First-principles data

CCSD(T)//ωB97X-D3(BJ) run on gas-phase dissociative ionization e⁻ + SiF2(NMe2) → SiF2⁺ + NMe2 + 2 e⁻ (remark: not checked against measurements) finished: thermodynamic threshold (T = 0 K) = 12.82 eV
scalar-relativistic r²SCAN run on isolated system of one neutral indium atom and one neutral lead atom, lowest electronic state found, unrestricted calculation finished: total spin squared ⟨S²⟩ at an interatomic distance of 2.6 Å = 3.76
PBE0-D3(BJ)/SMD//B3LYP-D4 with no outer waters and a literature proton hydration energy run on ionization of aqueous C7H6O2 to C7H5O2⁻ and H⁺, ligand, in any protonation state: benzoate (remark: the same calculation in ωB97M-V/SMD missed its lab check; the method's mean absolute error on like measurements is 3.8 log units) finished: acid dissociation exponent at 25 °C = 8.0
PBEsol with a finer k-mesh on r²SCAN+rVV10 geometries run on CoSi2/Al0.67Sc0.33N/CoSi2 stack in short circuit ((0001)-oriented wurtzite film, Si-terminated (111) electrodes), 8 cation planes thick, ordered alloy with zigzag chains of the rarer cation, fluorite-type CoSi2 strained to fit the film, abrupt single-domain model (remark: the same calculation in HSE06 missed its lab check; an electrode reconstructed) finished: electron injection barrier at the electrode from which the polarization points away = 0.70 eV, electron barrier height for polarization directed toward the interface = 0.86 eV, Schottky barrier for holes Φ_Bp (P away from the contact) = 2.13 eV, p-type Schottky barrier with polarisation pointing towards the interface = 1.97 eV
RPBE on r²SCAN geometries run on titanium disilicide in Fddd, orthorhombic, Ti-site Ta (Ta_Ti), chemical potentials bounded by the elemental phases or spontaneous vacancy formation, competing compounds not considered (remark: not checked against measurements) finished: dissolution energy of Ta from bulk Ta (Ti-rich) = 0.12 eV, dissolution energy of Ta from bulk Ta (Si-rich) = -1.43 eV
r²SCAN+rVV10 run on α-cristobalite SiO2(101) with 4.9 Q3 silanols per nm², etch step (*CH2)2(*O)SiF + H2O(g) → (*CH2)(*O)SiF(OH) + *CH3 (H2O breaking the Si-C back bond; CH2 in place of two of the site's O neighbours), A = 1.63 nm² per surface cell (remark: this method missed its lab check on barriers) finished: activation energy from the adsorbed state = 2.16 eV, transition-state energy vs. reactants at infinite separation = 1.55 eV, reverse barrier = 2.19 eV
optB88-vdW//rev-vdW-DF2 run on the reaction Co(CH2CCH2)(CO)3* → Co(CO)3* + CH2CCH2* on Co(0001) (remark: this method puts whole depositions too far uphill; a ligand is bound by another atom than usual; the program warned about an electronic state) finished: ΔE of reaction with adsorbates at infinite separation = 0.14 eV
rev-vdW-DF2 run on NH2 on CoSi(100) with mixed Co/Si termination, lateral cell area: 1.17 nm² (remark: not checked against measurements; the surface itself rearranges; at best metastable in rev-vdW-DF2; a forced packing, past saturation) finished: integral formation energy per adsorbate at 16.2 nm⁻², NH3(g)/H2(g) references = 0.39 eV
r²SCAN ΔSCF run on In-Ga-O in the amorphous phase (In:Ga at. ratio 1:5), Ga atom (neighbours O at 1.86, 1.87 and 1.89 Å; H at 1.64 Å; nearest metal Ga at 3.22 Å; 1.64 Å from the defect) at an O vacancy holding two H (charge +2; as one H on metal and a hydroxyl; the missing O was bonded to 1 In and 3 Ga; nearest metals Ga at 1.9 Å, Ga at 2.2 Å, Ga at 2.3 Å, In at 2.5 Å and Ga at 3.6 Å) (remark: not checked against measurements; a learned potential made the glass; without the cell's charged background, about 0.2 eV higher per unit of positive charge) finished: Ga 2p BE shift vs. mean Ga BE of the defect-free film = 0.49 eV
r²SCAN+rVV10 run on wurtzite-type AlN containing Zr at 12.5% of cation sites and charge-balancing cation vacancies at 4.17% of cation sites, stress-free, single Al40Zr6N48 special quasirandom structure, lowest-barrier path found without constraints for polarization reversal in 48 formula units finished: average volume per cation in the transition-state structure = 22.07 Å³, axial ratio c/a of the saddle-point configuration = 1.575, computed electronic band gap (at the transition state) = 3.08 eV
r2SCAN meta-GGA run on Pd at the coincidence interface of Cu(111) with β-Si3N4(0001), one solute atom per 0.50 nm², matched at 9:1 surface cells, rotated by 0°, Si3N4 strained by -0.3% and -0.3% (remark: not checked against measurements; an idealized interface, with no sites tried inside the Si3N4) finished: E_seg,min (from a bulk Cu substitutional site, negative if bound) = -0.13 eV
LAK on r²SCAN geometries run on InGaZnO4 in a low-density amorphous state at 5.53 g/cm³, O atom (bonded to 2 Ga and 1 Zn at 1.89 to 1.97 Å), quenched, defect-free, sample ID 7 (remark: such values missed their lab check; a learned potential made the glass) finished: nuclear quadrupole coupling constant C_Q of ¹⁷O = 4.76 MHz
r2SCAN meta-GGA run on alpha-aluminum(III) oxide, Al-site Ag (Ag_Al), ground-state configuration in each charge state (remark: the supercell may bias an open shell's anisotropy; not checked against measurements) finished: algebraically smallest eigenvalue of P_ij, the elastic dipole tensor, in the 0 charge state (positive if the crystal expands) = 13.7 eV, intermediate eigenvalue of the elastic dipole tensor in charge state 0 (positive for lattice expansion) = 15.9 eV, largest principal value of the elastic dipole tensor in charge state 0 (positive for lattice expansion) = 15.9 eV
PBEsol ΔSCF on r²SCAN+rVV10 geometries run on fluorinated monoclinic HfO2(-111), with 18.3 F per nm², surface F atom (bonded to 2 Hf; 1.1 Å below the adsorbate-free surface's top heavy atom; one of 2 alike) beside intact adsorbed SiMe3Cl, coverage 0.76 per nm² (remark: its lab check passed, but had no case like this; the surface is metastable, as it has a lower form; a bond of the surface opens) finished: F 1s XPS binding energy referred to the vacuum level of the surface before adsorption and calibrated to a single measured peak = 692.70 eV
r2SCAN meta-GGA run on amorphous In-Ga-Zn-O (In:Ga:Zn = 10:1:1), In atom (bonded to 4 O; to 5 O without the defect; 3.63 Å from the defect) at an O vacancy holding one H (charge +1; as H on metal; the missing O was bonded to 4 In; nearest metals In at 2.1 Å, In at 2.2 Å, In at 2.3 Å, In at 2.6 Å and In at 3.5 Å) (remark: such values missed their lab check, which had only other elements; a learned potential made the glass) finished: QCC C_Q for In-115 = -295 MHz, electric field gradient asymmetry parameter = 0.48
RPBE//rev-vdW-DF2 run on the reaction W(CO)2* → W(CO)* + CO* on W(110) (remark: this method puts whole depositions too far uphill) finished: ΔE of reaction with adsorbates at infinite separation = 0.59 eV
scalar-relativistic r²SCAN run on isolated system of one neutral oxygen atom and one neutral krypton atom, lowest electronic state found, unrestricted calculation finished: number of spin-up minus spin-down electrons with the atoms 1.2 Å apart = 0.00, number of spin-up minus spin-down electrons with the atoms 1.3 Å apart = 0.00, number of spin-up minus spin-down electrons with the atoms 1.4 Å apart = 0.00, number of spin-up minus spin-down electrons with the atoms 1.5 Å apart = 0.00, number of spin-up minus spin-down electrons with the atoms 1.6 Å apart = 0.00, number of spin-up minus spin-down electrons with the atoms 1.8 Å apart = 0.00
DFT (PBEsol) run on arsenic substituted for silicon at the (103)[010] symmetrical tilt grain boundary in C11b-structured WSi2, solute concentration at the boundary of 1 atom/1.00 nm² (remark: not checked against measurements) finished: change in Griffith work of interfacial separation per solute atom (Rice-Wang, negative if embrittling), solute kept at the site where cleavage finds it = -1.02 eV
HSE06-D3(BJ)//r²SCAN+rVV10 run on bare Si0.5Ge0.5(100), with buckled dimers (p(2×2)), etch step (*Ge)2(*SiBr)GeBr → (*Ge)2GeBr2 + *Si (Br moving from its neighbour; once the site has reacted with 1 Br2), 1.22 nm² cell (remark: r2SCAN+rVV10 missed its lab check on barriers; a higher saddle may lie on the way; one random arrangement of the alloy; other bonds change too; the saddle covers only a later part of the step) finished: activation energy E_a = 0.58 eV
CCSD(T)//PBE0-D3(BJ) run on gas-phase reaction Mo2O2F8 → 2 MoOF4 (remark: not checked against measurements) finished: ΔH_diss(298 K) = 69.1 kJ mol⁻¹
HSE06-D3(BJ)//r²SCAN+rVV10 run on hydroxylated rutile SnO2(110), with 4.7 terminal OH and 4.7 bridging OH per nm², reaction O-H* + HfCl4 → O-HfCl3* + HCl (first ligand exchange), 1.29 nm² cell (remark: not checked against measurements; sensitive to the slab's thickness) finished: reaction energy ΔE, separated reactants → separated products = -1.00 eV, energy of reaction from isolated reactants to adsorbed products, before any product desorbs = -1.42 eV, desorption energy E_des (gaseous product) = 0.41 eV
DD-RSH-CAM run on alpha-quartz germanium(IV) oxide, Ge-site In (In_Ge) (remark: this method missed its lab check on levels) finished: 0–0 transition energy for electron capture starting from charge state 0 = 4.94 eV, d_FC (electron capture, initial charge state 0) = 1.76 eV, average phonon energy for electron capture in charge state 0 = 56 meV, lower bound on the Huang–Rhys factor S for electron capture in charge state 0 = 31.4, classical barrier for electron capture by multiphonon emission at a center of charge 0 = 1.43 eV, free-to-bound emission peak (radiative electron capture, initial q = 0) = 3.18 eV
ωB97M(2)//PBE0-D3(BJ) run on the gas-phase reaction InH2(OEt) → InH2(OH) + C2H4 (remark: not checked against measurements) finished: reaction enthalpy ΔH_r at T = 298 K = 53.0 kJ mol⁻¹
r²SCAN+rVV10 run on individual Ag adatom on the (100) face of silver finished: adatom–Ag bond length (shortest) at the most stable site = 2.73 Å, adsorption height at the most stable site, measured from the clean surface's topmost atom = 1.76 Å, Bader charge at the most stable site = -0.01 e, size of the adatom's Hirshfeld spin moment at its lowest-energy binding site = 0.00 μB